Computed values

With PBEsol, we obtain for cubic Ir6La4O19 [I23, no. 197] a volumetric mass density of 9.17 g/cc and an electronic DOS g(EF) of 0.50 per eV per atom.
With r²SCAN, we obtain for hexagonal MoW2Ti2ScC6 [P6_3/mmc, no. 194] a volumetric mass density of 8.99 g/cc, a ΔE vs. competing phases of 8 meV per atom, a cohesive energy per atom of 7.28 eV/atom and an electronic DOS g(EF) of 0.21 per eV per atom.
Calculations on rhombohedral GaScBiO4 [R-3m, no. 166] with r²SCAN yield a volumetric mass density of 6.92 g/cc, a ΔE vs. competing phases of 133 meV per atom, a cohesive energy per atom of 5.24 eV/atom and an electronic DOS g(EF) of 0.03 per eV per atom.
Experiment gives Mg3Sb2 (P-3m1) a density of 4.088 g/cm³ (298 K). With r²SCAN, we obtain for anti-La2O3-type Mg3Sb2 a volumetric mass density of 4.01 g/cc, a ΔE vs. competing phases of 21 meV per atom and a cohesive energy per atom of 2.54 eV/atom.
With r²SCAN, we obtain for orthorhombic In2Ba5Se8 [Fmm2, no. 42] a volumetric mass density of 4.91 g/cc, a ΔE vs. competing phases of 89 meV per atom and a cohesive energy per atom of 4.13 eV/atom.
Calculations on trirutile Ta2MgO6 with r²SCAN+rVV10 yield a volumetric mass density of 7.87 g/cc, a ΔE vs. competing phases of -44 meV per atom and a cohesive energy per atom of 7.10 eV/atom.
When GeSe (orthorhombic, Pnma) is measured, the density is 5.6 g/cm³ (298 K). Calculations on orthorhombic GeSe [Pbam, no. 55] with optB86b-vdW yield a volumetric mass density of 5.28 g/cc and a ΔE vs. competing phases of -87 meV per atom.
Calculations on orthorhombic TiAlSiO5 [Pnma, no. 62] with r²SCAN+U yield a volumetric mass density of 3.29 g/cc and a ΔE vs. competing phases of 26 meV per atom.
With r²SCAN, we obtain for K2TaNbO4 [P-6m2] a volumetric mass density of 6.87 g/cc, a ΔE vs. competing phases of 121 meV per atom and a cohesive energy per atom of 5.72 eV/atom.
With r²SCAN, we obtain for hexagonal TcNbLiN3 [P6_3mc, no. 186] a volumetric mass density of 6.72 g/cc, a ΔE vs. competing phases of 217 meV per atom, a cohesive energy per atom of 5.42 eV/atom and an electronic DOS g(EF) of 0.40 per eV per atom.
Calculations on rhombohedral Re2Mo2N [R-3m, no. 166] with vdW-DF-cx yield a volumetric mass density of 14.83 g/cc, a ΔE vs. competing phases of 59 meV per atom and an electronic DOS g(EF) of 0.57 per eV per atom.
As measured, Fe2O3 (hematite, R-3c) has a density of 5.2 g/cm³ (293 K). With r²SCAN+U, we obtain for epsilon-Fe2O3 a volumetric mass density of 4.97 g/cc and a ΔE vs. competing phases of 34 meV per atom.
Calculations on trigonal NbTaC [P3m1, no. 156] with r²SCAN yield a volumetric mass density of 11.33 g/cc, a ΔE vs. competing phases of 3 meV per atom, a cohesive energy per atom of 7.98 eV/atom and an electronic DOS g(EF) of 0.23 per eV per atom.
Calculations on monoclinic InCd2AgS4 [Cm, no. 8] with r²SCAN+rVV10 yield a volumetric mass density of 4.85 g/cc, a ΔE vs. competing phases of 27 meV per atom and a cohesive energy per atom of 3.24 eV/atom.
With r²SCAN+U, we obtain for tetragonal Fe2CdF6 [P4_2/mnm, no. 136] a volumetric mass density of 4.73 g/cc and a ΔE vs. competing phases of 23 meV per atom.
Calculations on monoclinic Ge3SiO8 [P2_1/c, no. 14] with r²SCAN yield a volumetric mass density of 5.78 g/cc and a cohesive energy per atom of 5.29 eV/atom.
With r²SCAN, we obtain for orthorhombic TlAg2Na [Pmma, no. 51] a volumetric mass density of 7.94 g/cc, a ΔE vs. competing phases of 43 meV per atom, a cohesive energy per atom of 2.26 eV/atom and an electronic DOS g(EF) of 0.37 per eV per atom.
Calculations on NaSbP2S6 [P21] with r²SCAN yield a volumetric mass density of 2.79 g/cc, a ΔE vs. competing phases of 5 meV per atom and a cohesive energy per atom of 3.33 eV/atom.
Calculations on triclinic NiGe2SiO7 [P1, no. 1] with PBEsol yield a volumetric mass density of 4.97 g/cc and a ΔE vs. competing phases of 112 meV per atom.
Experimentally, BaO (Fm-3m) has a density of 5.992 g/cm³ and a cohesive energy of 983 kJ/mol (298.15 K, enthalpy of atomisation at 298 K). Calculations on hexagonal BaO [P6_3/mmc, no. 194] with r²SCAN yield a volumetric mass density of 5.12 g/cc, a ΔE vs. competing phases of 42 meV per atom and a cohesive energy per atom of 5.16 eV/atom.
With r²SCAN, we obtain for cubic Al6TiSc [Fm-3m, no. 225] a volumetric mass density of 3.26 g/cc, a ΔE vs. competing phases of 25 meV per atom, a cohesive energy per atom of 4.22 eV/atom and an electronic DOS g(EF) of 0.33 per eV per atom.
Calculations on tetragonal MoPrN3 [I4_1, no. 80] with r²SCAN yield a volumetric mass density of 6.32 g/cc and a ΔE vs. competing phases of 38 meV per atom.
With r²SCAN, we obtain for tetragonal CrGeTaN4 [P4_122, no. 91] a volumetric mass density of 8.05 g/cc, a ΔE vs. competing phases of 15 meV per atom and a cohesive energy per atom of 5.70 eV/atom.
With revTPSS, we obtain for cubic RuNiSc2 [Fm-3m, no. 225] a volumetric mass density of 6.62 g/cc and an electronic DOS g(EF) of 0.43 per eV per atom.
Calculations on triclinic Nb2TiHfO6N2 [P-1, no. 2] with r²SCAN yield a volumetric mass density of 6.88 g/cc, a ΔE vs. competing phases of 35 meV per atom and a cohesive energy per atom of 6.95 eV/atom.
Experiment gives BaSi2 (P-3m1) a density of 4.26 g/cm³ (high-pressure form, EuGe2 type). Calculations on trigonal BaSi2 [P-3m1, no. 164] with r²SCAN yield a volumetric mass density of 4.20 g/cc, a ΔE vs. competing phases of 31 meV per atom, a cohesive energy per atom of 4.22 eV/atom and an electronic DOS g(EF) of 0.28 per eV per atom.
With r²SCAN, we obtain for TaNbV3Ge [P63mc] a volumetric mass density of 9.25 g/cc, a ΔE vs. competing phases of 56 meV per atom, a cohesive energy per atom of 5.66 eV/atom and an electronic DOS g(EF) of 1.05 per eV per atom.
With r²SCAN+U, we obtain for tetragonal V2MgK2O7 [P4_2/mnm, no. 136] a volumetric mass density of 2.64 g/cc and a ΔE vs. competing phases of -3 meV per atom.
Experimentally, TiZrO4 (orthorhombic, Pbcn) has a density of 5.15 g/cm³ (theoretical density from unit cell). Calculations on tetragonal TiZrO4 [I4_1/a, no. 88] with r²SCAN+rVV10 yield a volumetric mass density of 5.27 g/cc, a ΔE vs. competing phases of 10 meV per atom and a cohesive energy per atom of 7.30 eV/atom.
Calculations on LiBa2Mg2Ga5N8 [Pm] with r²SCAN yield a volumetric mass density of 5.57 g/cc and a cohesive energy per atom of 4.12 eV/atom.
As measured, Ag3AsO4 (P-43n) has a density of 6.657 g/cm³ (298 K). Calculations on cubic Ag3AsO4 [P-43n, no. 218] with r²SCAN yield a volumetric mass density of 6.63 g/cc, a ΔE vs. competing phases of 9 meV per atom and a cohesive energy per atom of 3.58 eV/atom.
Calculations on monoclinic PbCsO2 [C2, no. 5] with r²SCAN yield a volumetric mass density of 4.63 g/cc, a ΔE vs. competing phases of 202 meV per atom and a cohesive energy per atom of 3.42 eV/atom.